{"compound": "shorted LaNiO₃(001)/KNbO₃(001)/LaNiO₃(001) MFM stack (tetragonal P4mm ferroelectric, LaO electrode termination)", "system": "17 cation planes thick, ending in NbO2, cubic perovskite LaNiO3 strained to fit the film, started as one domain, polarity named as it started, at the interface that the polarization points away from", "method": "r2SCAN+rVV10", "remark": "not checked against measurements; the film split into two opposed domains, so its polarization and field are only means", "N_contacts/A for Nb(film)–O(electrode) [per nm²]": 6.3, "shortest contact distance between film Nb and electrode O atoms [Å]": 2.01, "mean interfacial bond length between film Nb and electrode O [Å]": 2.01, "N_contacts/A for O(film)–La(electrode) [per nm²]": 25.4, "shortest contact distance between film O and electrode La atoms [Å]": 2.87, "mean interfacial bond length between film O and electrode La [Å]": 2.87}
{"compound": "hydroxylated MgO(111), with 13.1 bridging OH per nm²", "system": "recoil ejection of H from the surface, kick along the outward normal to the H atom, which has 1 H-O bond to the surface and is outermost, 0.91 nm² cell at 0 K", "method": "r2SCAN molecular dynamics", "remark": "not checked against measurements", "Eth for recoil ejection [eV]": 5.50, "ratio of threshold recoil energy to frozen-atom removal energy": 1.03}
{"compound": "4H-SiC(0001) with all other sites capped by H", "system": "reaction H(g) + CH3* → CH2* + H2(g) (abstraction by a radical) at a surface Si atom, a neighbouring Si bears H, 0.98 nm² cell", "method": "ωB97M-V//r2SCAN+rVV10 with a CCSD(T) cluster correction", "remark": "r2SCAN+rVV10 missed its lab check on barriers", "Ea from the adsorbed state [eV]": 0.53, "apparent activation energy (TS relative to the separated reactants) [eV]": 0.55, "reverse reaction barrier relative to the adsorbed product state [eV]": 0.69, "overall activation energy, largest rise from any state to a later one, with desorption included [eV]": 0.55}
{"compound": "RuTi", "space_group": "Pm-3m", "system": "Ge migration by the vacancy mechanism, on Ru's site, paired with a vacancy of Ru, rich limits set by the pure elements or spontaneous vacancies, ignoring other compounds", "method": "PBEsol on r2SCAN geometries", "remark": "the same calculation in r2SCAN missed its lab check; an upper bound; diffusion in real samples may be far faster", "diffusion activation energy at the equilibrium vacancy concentration under Ru-rich conditions [eV]": 6.72, "diffusion activation energy at the equilibrium vacancy concentration under Ti-rich conditions [eV]": 5.21}
{"compound": "the reaction SiHCl3* → SiHCl2* + Cl* on Si-terminated tetragonal MoSi2(112) precovered with 5.6 I per nm²", "system": "1.24 nm² cell", "method": "optB88-vdW//rev-vdW-DF2", "remark": "the same calculation in rev-vdW-DF2 missed its lab check on clean surfaces' barriers; the surface itself rearranges; the barrier may be too high, as the path starts above the reactants' lowest state; the layer rearranges into a higher form than its reference, and a lower one may exist; the search may have missed a lower arrangement of the layer", "activation barrier relative to the adsorbed reactant [eV]": 1.72}
{"compound": "single Mg adatom on Ge(100)-(2×1):H (1 H per Ge dimer atom)", "method": "transition-state theory on rev-vdW-DF2 with r2SCAN+rVV10's prefactor", "remark": "the same calculation in r2SCAN+rVV10 missed its lab check on barriers; only a scale, as the barrier is under 3 kT", "hopping rate per path in the easiest direction at 250 °C [s⁻¹]": 2.2e+11, "hopping rate per path in the easiest direction at 400 °C [s⁻¹]": 4.1e+11}
{"compound": "gallium zinc oxide (amorphous, 2 Ga per 1 Zn)", "system": "Zn atom (bonded to 4 O; 3.03 Å from the defect) at an O vacancy holding one H (charge +1; as H on metal; the missing O was bonded to 2 Ga and 1 Zn; nearest metals Ga at 1.9 Å, Zn at 2.0 Å, Ga at 2.5 Å, Ga at 2.5 Å and Zn at 3.5 Å)", "method": "r2SCAN", "remark": "such values missed their lab check; a learned potential made the glass; includes a lasting rearrangement of the glass", "C_Q(⁶⁷Zn) [MHz]": 9.9, "quadrupole asymmetry parameter η": 0.44}
{"compound": "S solute at the (112̄2)[11̄00] STGB in hcp Ru", "system": "substituting for Ru, 4.23 solute atoms per nm²", "method": "LAK + Landauer transport", "remark": "the same calculation in r2SCAN missed its lab check on pure metals' clean boundaries; may not be converged", "additional specific resistance due to the solute [fΩ m²]": 0.355, "AR [fΩ m²]": 0.748, "R̄ [%]": 55.7, "Landauer conductance divided by cross-sectional area [×10¹⁵ S/m²]": 0.7449}
{"compound": "rhombohedral FOY", "system": "Liᵢ defect", "method": "r2SCAN with HSE06 band edges", "remark": "the carriers may be the host's own; a lower state may be missing; a further charge may be stable", "single stable charge state of the dopant [e]": 1}
{"compound": "GaN", "system": "Mn_Ga–Beᵢ, charge +1, spin 5/2, about Cs symmetry, nucleus: Ga with 4 N at 1.88 to 2.03 Å and 1 Be at 2.27 Å, 3.6 Å from the atom with the most spin, mean of 2 alike", "method": "r2SCAN on HSE06 geometries", "remark": "the isotropic part lacks core polarization; in a test radical the isotropic part was over 25% off the all-electron value", "isotropic hyperfine parameter a(⁶⁹Ga) [MHz]": 11.7, "axial hyperfine coupling constant b of ⁶⁹Ga (with A∥ = a + 2b) [MHz]": 0.62}
{"compound": "indium gallium oxide (amorphous, 1 In per 1 Ga)", "system": "Ga atom (bonded to 4 O; to 5 O without the defect; 2.15 Å from the defect) at an O vacancy holding one H (charge +1; as H on metal; the missing O was bonded to 1 In and 2 Ga; nearest metals Ga at 1.6 Å, In at 2.1 Å, Ga at 2.1 Å, In at 3.5 Å and Ga at 3.7 Å)", "method": "r2SCAN", "remark": "not checked against measurements; a learned potential made the glass; without the cell's charged background, about 0.2 eV higher per unit of positive charge; with the core hole its sign may differ", "initial-state Ga 1s core-level binding energy shift relative to the Ga average in the defect-free film [eV]": 0.29, "initial-state chemical shift of the Ga 1s XPS binding energy from the same atom's defect-free value [eV]": 0.26}
{"compound": "fluorinated α-Al2O3(0001), with 10.2 F per nm²", "system": "reaction Al* + NMe3(g) → Al(NMe3)* at a top Al atom (originally bonded to 3 F and 3 O), in a rebuilt form of the surface, 1.37 nm² cell", "method": "ωB97M-V//r2SCAN+rVV10", "remark": "not checked against measurements; a state may be metastable; the surface has many rebuilt forms, and lower ones may exist", "energy change on ligand uptake [eV]": -1.85}
{"compound": "H-decorated O vacancy near the interface of Al₂O₃ with 4H-SiC(0001)", "system": "0.8 Å into the amorphous Al2O3 from interface 1, the Si face, (0001), of 4H-SiC against Al2O3", "method": "HISS", "remark": "one site in one model; a metastable level in HSE06; the passivant doesn't stay bonded at the defect; the same calculation in HSE06 missed its lab check", "E(+3/+2) − EV in terms of the 4H-SiC valence band edge [eV]": 1.19}
{"compound": "α-cristobalite SiO2(101) with 4.9 single silanols per nm²", "system": "reaction Zr-O-H* + SiH3(NiPr2) → Zr-O-SiH3* + HNiPr2 (next cycle's ligand exchange; following O-H* + ZrCl4 → O-ZrCl3* + HCl and then O-ZrCl3* + H2O → O-ZrCl2(OH)* + HCl and then O-ZrCl2(OH)* + H2O → O-ZrCl(OH)2* + HCl and then O-ZrCl(OH)2* + H2O → O-Zr(OH)3* + HCl; the grafted Zr is bonded to one O and one OH of the surface), 1.63 nm² cell", "method": "HSE06-D3(BJ)//r2SCAN+rVV10", "remark": "r2SCAN+rVV10 missed its lab check on barriers; a higher saddle may lie on the way; the by-product is still bonded", "reverse barrier height measured from the adsorbed product state [eV]": 0.58, "overall activation energy (maximum energy increase from any state to any later state, including desorption) [eV]": 0.66}
{"compound": "extra O atom at an interstitial site near the amorphous HfO₂/amorphous InGaZnO₄ interface", "system": "3.8 Å into the amorphous HfO2 from interface 1, bonded to 3 Hf at charge +2, bonded to 1 Ga + 2 Hf + 1 In at charge -2", "method": "HSE06", "remark": "one site in one model; the defect moves or rebonds away from this site; its depth differs with its charge; this method missed its lab check", "effective Hubbard correlation energy U of the defect at charge -1 [eV]": -1.88}
{"compound": "GaN (hexagonal, P63mc) with 2.78% Cl occupancy on the N site (1.2×10²¹ cm⁻³)", "system": "periodic array of neutral dopants, at the undoped r2SCAN lattice, no spin-orbit coupling", "method": "LAK on r2SCAN geometries", "remark": "the same calculation in HSE06 missed its lab check", "calculated ΔEg (undoped host, same electron density, jellium background) [eV]": -0.045, "absorption-edge blueshift for the pristine host with as many added electrons and a uniform compensating background [eV]": 2.027, "optical effective mass of the undoped host with the same number of electrons added in a jellium background [m_e]": 0.596, "Drude plasma frequency of the pristine host with the same electron concentration and a uniform compensating background [eV]": 2.38}
{"compound": "a free-standing (112) film of 8 cation layers cut from tetragonal (P42/nmc) Hf0.5Zr0.5O2", "system": "indexed on a 3.6 × 3.6 × 5.2 Å cell, Hf and Zr in alternate planes, at -1.5% biaxial strain, bare", "method": "one-shot HSE06 on r2SCAN+rVV10 orbitals and geometries", "remark": "not checked against measurements; the k-mesh can miss a band edge", "two-surface average ionization energy (IE) [eV]": 7.06, "χ (mean of both faces) [eV]": 2.04}
{"compound": "wurtzite AlN", "space_group": "P63mc", "system": "Zn on Al's site next to Zr on Al's site, in its lowest form at each charge", "method": "HSE06", "remark": "not checked against measurements", "defect level E(+1/0) − Ev, hydrostatic strain with ΔV/V₀ = -1.5% [eV]": 0.400, "defect level E(+1/0) − Ev, hydrostatic strain with ΔV/V₀ = +1.5% [eV]": 0.413, "(+1/0) charge transition level above the VBM at -2% biaxial strain in the (001) plane [eV]": 0.465, "(+1/0) charge transition level above the VBM at +2% biaxial strain in the (001) plane [eV]": 0.329, "defect level E(+1/0) − Ev in the most stable orientation, uniaxially stressed along [100] to -1% strain [eV]": 0.419, "defect level E(+1/0) − Ev in the most stable orientation, uniaxially stressed along [100] to +1% strain [eV]": 0.390}
{"compound": "H transfer from adsorbed HCOOH to the surface, leaving adsorbed COOH, on Ir(111) already bearing 1.9 MeCp ligands per square nanometer", "system": "1.61 nm² cell", "method": "harmonic transition-state theory on rev-vdW-DF2", "remark": "this method missed its lab check on clean surfaces' barriers; any barrier to entering the layer is left out", "log10 of the reactive sticking coefficient at 300 °C, neglecting site blocking by the layer": -2.6}
{"compound": "the reaction Pt(CH3)3(Cp)* + H* → Pt(CH3)2(Cp)* + CH4* on Pt(111)", "method": "harmonic transition-state theory on rev-vdW-DF2", "remark": "this method missed its lab check on barriers; an adsorbate's ring lies on the surface, and has nearly left its metal", "log10 of the backward rate constant in site⁻¹ s⁻¹ at 300 °C and unit coverages": -17.6}
{"compound": "beta-Si3N4", "space_group": "P63/m", "system": "B on Si's site next to Si on N's site, charge +1, spin 1/2, on the N site with 3 Si at a mean 1.73 Å, about C1 symmetry, nucleus: Si with 1 N at 1.94 Å, 1 B at 2.17 Å and 2 Si at 2.21 Å, part of the defect and with the most spin", "method": "r2SCAN on HSE06 geometries", "remark": "the isotropic part lacks core polarization", "isotropic hyperfine interaction with the ²⁹Si nucleus [MHz]": -290, "²⁹Si anisotropic HFCC A_aniso (A∥ = A_iso + 2A_aniso) [MHz]": -59.8}
{"compound": "GaP", "system": "V_Ga–Hᵢ, charge 0, spin 1, about C3v symmetry, nucleus: P with 4 Ga at 2.36 to 2.38 Å, 3.91 Å from the atom with the most spin, mean of 6 alike", "method": "DD-PBE0 on HSE06 geometries", "spin-up minus spin-down electron count in the atom's Voronoi cell [electrons]": 0.043}
{"compound": "cassiterite (O₂Sn)", "system": "V_Sn defect, net spin 1 μB at charge -3 and 0 μB at charge -4", "method": "HISS", "remark": "an unsure charge correction; such values missed their lab check", "Franck–Condon relaxation energy in charge state -3 after a vertical transition from charge state -4 [eV]": 1.40, "S (q = -3, from the q = -4 geometry)": 39, "effective mode energy in charge state -3, one-dimensional -3/-4 configuration coordinate [meV]": 31, "Franck–Condon relaxation energy in charge state -4 after a vertical transition from charge state -3 [eV]": 1.47, "S (q = -4, from the q = -3 geometry)": 38, "effective mode energy in charge state -4, one-dimensional -3/-4 configuration coordinate [meV]": 35}
{"compound": "B3-type GaN with cation-site occupancies of 8.33% Be and 8.33% Sn", "system": "stress-free, one quasi-random Ga40Be4Sn4N48 cell", "method": "r2SCAN+rVV10", "volume per cation [Å³]": 22.57}